DFT results

At the rev-vdW-DF2 level, Ir(EtCp) adsorbed on Ir(100) shows a shortest Ir-Ir bond length at the adsorbate/surface interface of 2.60 angstrom, a maximum C-C bond length within the adsorbate of 1.52 angstrom and a maximum Ir-C bond length within the adsorbate of 2.29 angstrom.